anatase-phase TiO2 in which 1 Al and 1 V replace Ti atoms in a cell of 16 formula units (energetically preferred among sampled configurations, mechanically free, P1 structure, axes a ≤ b of the anatase parent cell) was studied in LDA (remark: not checked against measurements; includes local shifts around the defects), where its mean Ti polar displacement along the a axis equals 0.005 Å, its polar displacement parallel to b averaged over titanium sites equals 0.003 Å and its avg. Ti polar shift ∥ c equals 0.006 Å.
TiO2 in the rutile structure with Mg on 1 of the Ti sites and 1 O site left vacant in 8 formula units (fully strained (110) epilayer on MoO2, lowest-energy configuration sampled, SG P1, axes as in ideal rutile, a ≤ b) was studied in r2SCAN+rVV10 (remark: not checked against measurements; for one orientation of the dopants; undoped rutile TiO2 comes out much too soft; includes local shifts around the defects), where its mean Ti polar displacement along the a axis equals 0.021 Å, its polar displacement parallel to b averaged over titanium sites equals 0.023 Å and its avg. Ti polar shift ∥ c equals 0.069 Å.
Al/F co-substituted rutile TiO2 (1 Ti-site Al and 1 O-site F per 8 f.u.) (most stable candidate in the search, +2% biaxially strained (001) layer with Cm symmetry, rutile prototype axes with b ≥ a) was studied in r2SCAN+rVV10 (remark: not checked against measurements; undoped rutile TiO2 comes out much too soft; includes local shifts around the defects), where its mean Ti polar displacement along the a axis equals 0.021 Å, its polar displacement parallel to b averaged over titanium sites equals 0.021 Å and its avg. Ti polar shift ∥ c equals 0.050 Å.
anatase TiO2 with 1 Ga for Ti and 1 P for Ti in 8 formula units (lowest arrangement found, stress-free, space group P1, the ideal anatase cell's axes a ≤ b) was studied in LDA (remark: not checked against measurements; includes local shifts around the defects), where its mean Ti polar displacement along the a axis equals 0.000 Å, its polar displacement parallel to b averaged over titanium sites equals 0.005 Å, its avg. Ti polar shift ∥ c equals 0.004 Å and its polarization P from ionic displacements and formal charges equals 13.3 μC cm⁻².
Within LDA, rutile TiO2 with 1 Mg for Ti and 2 interstitial H in 8 formula units (lowest arrangement found, stress-free, space group Cm, the ideal rutile cell's axes a ≤ b) (remark: not checked against measurements; undoped rutile TiO2 comes out much too soft; includes local shifts around the defects) is found to have a mean Ti polar displacement along the a axis of 0.067 Å, a polar displacement parallel to b averaged over titanium sites of 0.043 Å, an avg. Ti polar shift ∥ c of 0.000 Å and a polarization P from ionic displacements and formal charges of 10.1 μC cm⁻².
Within LDA, anatase TiO2 with 1 Zn for Ti and 1 interstitial Zn in 8 formula units (lowest arrangement found, stress-free, space group P1, the ideal anatase cell's axes a ≤ b) (remark: not checked against measurements; includes local shifts around the defects) is found to have a mean Ti polar displacement along the a axis of 0.018 Å, a polar displacement parallel to b averaged over titanium sites of 0.023 Å and an avg. Ti polar shift ∥ c of 0.016 Å.
Within r2SCAN+rVV10, an anatase TiO2 supercell of 16 formula units with 1 Ca and 2 Ta substituting for Ti (energetically preferred among sampled configurations, mechanically free, P1 structure, axes a ≤ b of the anatase parent cell) (remark: not checked against measurements; includes local shifts around the defects) is found to have a mean Ti polar displacement along the a axis of 0.000 Å, a polar displacement parallel to b averaged over titanium sites of 0.008 Å and an avg. Ti polar shift ∥ c of 0.001 Å.
TiO2 in its rutile form ((111)-oriented film under +2% biaxial strain, space group C2, axes of the ideal rutile cell with a ≤ b) was studied in r2SCAN+rVV10 (remark: not checked against measurements; functionals give different space groups; undoped rutile TiO2 comes out much too soft), where its mean Ti polar displacement along the a axis equals 0.001 Å, its polar displacement parallel to b averaged over titanium sites equals 0.001 Å, its avg. Ti polar shift ∥ c equals 0.000 Å and its polarization P from ionic displacements and formal charges equals 0.2 μC cm⁻².
Within PBEsol, Mg/F co-substituted rutile TiO2 (1 Ti-site Mg and 2 O-site F per 16 f.u.) (most stable configuration found, cell and ions fully relaxed, Cm symmetry, ideal rutile axes (a ≤ b)) (remark: not checked against measurements; functionals disagree on whether it's polar; undoped rutile TiO2 comes out much too soft; includes local shifts around the defects) is found to have a mean Ti polar displacement along the a axis of 0.001 Å, a polar displacement parallel to b averaged over titanium sites of 0.001 Å and an avg. Ti polar shift ∥ c of 0.019 Å.
Y/Ta-substituted BaTiO3 in the perovskite structure (1 Ti-site Y and 1 Ti-site Ta per 8 f.u.) (lowest-energy config. found, stress = 0, SG Cm, pseudocubic a ≤ b ≤ c) was studied in LDA (remark: not checked against measurements; includes local shifts around the defects), where its mean Ti polar displacement along the a axis equals 0.073 Å, its polar displacement parallel to b averaged over titanium sites equals 0.073 Å and its avg. Ti polar shift ∥ c equals 0.177 Å.
rutile TiO2 with 2 Al for Ti and 1 O vacancy in 8 formula units (lowest arrangement found, (101) film at 0% biaxial strain, space group Cm, the ideal rutile cell's axes) was studied in LDA (remark: not checked against measurements; undoped rutile TiO2 comes out much too soft; includes local shifts around the defects), where its mean Ti polar displacement along the a axis equals 0.033 Å, its polar displacement parallel to b averaged over titanium sites equals 0.033 Å, its avg. Ti polar shift ∥ c equals 0.041 Å and its polarization P from ionic displacements and formal charges equals 11.5 μC cm⁻².
anatase TiO2:Ba (1 Ba replacing Ti, 1 O vacancy, 8-formula-unit cell) (most stable configuration found, fully relaxed cell, Cm symmetry, parent anatase axes a ≤ b) was studied in r2SCAN+rVV10 (remark: not checked against measurements; the anatase cell is probably only metastable; the anatase cell is partly reconstructed; an anion lies between two sites, so this means little; functionals give different space groups; includes local shifts around the defects), where its mean Ti polar displacement along the a axis equals 0.000 Å, its polar displacement parallel to b averaged over titanium sites equals 0.163 Å and its avg. Ti polar shift ∥ c equals 0.164 Å.
a (110)-oriented SrTiO3/CaTiO3 perovskite superlattice (period of 1 + 1 cation planes, relaxed to zero stress, P42mc symmetry, axes a_pc ≤ b_pc) was studied in PBEsol (remark: not checked against measurements; omits the quantum motion that keeps real SrTiO3 non-polar), where its mean Ti polar displacement along the a axis equals 0.000 Å, its polar displacement parallel to b averaged over titanium sites equals 0.000 Å and its avg. Ti polar shift ∥ c equals 0.152 Å.
a coherent rutile TiO2/ZrO2 multilayer with periodic (100) stacking (P2 structure, 3/1 cation layers per period, no external stress, axes as in undistorted rutile) was studied in PBEsol (remark: not checked against measurements; undoped rutile TiO2 comes out much too soft), where its mean Ti polar displacement along the a axis equals 0.000 Å, its polar displacement parallel to b averaged over titanium sites equals 0.000 Å and its avg. Ti polar shift ∥ c equals 0.159 Å.
Within r2SCAN+rVV10, TiO2 in the rutile structure with Al on 2 of the Ti sites and 1 O site left vacant in 8 formula units (coherent epitaxial (101) film on IrO2, most stable of the arrangements tested, P1 structure, in the ideal rutile frame) (remark: not checked against measurements; undoped rutile TiO2 comes out much too soft; includes local shifts around the defects) is found to have a mean Ti polar displacement along the a axis of 0.039 Å, a polar displacement parallel to b averaged over titanium sites of 0.035 Å, an avg. Ti polar shift ∥ c of 0.043 Å and a polarization P from ionic displacements and formal charges of 12.3 μC cm⁻².
Within PBEsol, a perovskite cell of 4 SrTiO3 units with 1 of its titanium atoms replaced by hafnium (coherently strained (001) film, biaxial ε_∥ = +3%, P2 symmetry, referred to pseudocubic axes with b ≥ a) (remark: not checked against measurements; for one orientation of the dopants; its symmetry isn't settled; omits the quantum motion that keeps real SrTiO3 non-polar; includes local shifts around the defects) is found to have a mean Ti polar displacement along the a axis of 0.144 Å, a polar displacement parallel to b averaged over titanium sites of 0.144 Å and an avg. Ti polar shift ∥ c of 0.000 Å.